Simulation summary

compound & space group & theory & calculated direct band gap [eV] \\
\hline
PbCd₃S₄ & Pm & LAK & 2.261 \\